Crystal; Space group; Case; Theory; Heat of formation [eV atom⁻¹]; measured
monoclinic YAcF6; #11; -; r2SCAN+rVV10; -4.55; -
orthorhombic DyCrB4; #55; -; r2SCAN+rVV10; -0.74; -
Ca2Ni3Ge2Si2; Cmcm; no spin; r²SCAN; -0.60; -
triclinic KCdGeAs2; #2; -; r2SCAN+rVV10; -0.39; -
orthorhombic Ni5Ga3; #55; spin-unpolarized; r²SCAN; -0.36; -
rhombohedral Mn2TiTcO6; #146; -; r²SCAN; -2.31; -
monoclinic KH2PO4; #9; -; r²SCAN; -1.96; KH2PO4 (I-42d): formation enthalpy = -1570.7 kJ/mol (298 K)
Sr3PCl3; Pm-3m; -; r²SCAN; -2.35; -
orthorhombic K3Hg11; #71; -; r²SCAN; -0.23; -
orthorhombic BaPdTe2; #63; -; r2SCAN+rVV10; -1.12; -
orthorhombic Ba2Pb; #62; -; r2SCAN+rVV10; -0.75; formation enthalpy = -201 kJ/mol
monoclinic Ti2Nb7Se; #12; -; r²SCAN; -0.23; -
FeOCl·2H2O; Cmc21; -; r2SCAN+rVV10; -1.16; -
tetragonal YCuOS; #129; -; r²SCAN; -2.25; -
monoclinic ordered K0.5Na0.5MnO2; #6; -; r2SCAN+U+rVV10; -1.97; -
tetragonal V2CoB2; #127; -; r²SCAN; -0.69; -
monoclinic UPtAs; #9; -; r²SCAN; -0.98; -
rhombohedral Li5Zn2Al; #166; -; GGA-PBE; -0.17; -
triclinic NaMnF3; #1; -; r²SCAN; -2.91; -
orthorhombic RbAg3O2; #67; -; r²SCAN; -0.46; -
hexagonal Hf2Zr3RhSb3; #193; -; r²SCAN; -0.74; -
rhombohedral Cd(NH3)I2; #160; -; optB86b-vdW; -0.41; -
Hf3Ta2O11; P21/c; -; HSE; -3.31; -
monoclinic KLa2OsO6; #14; -; r²SCAN; -2.57; -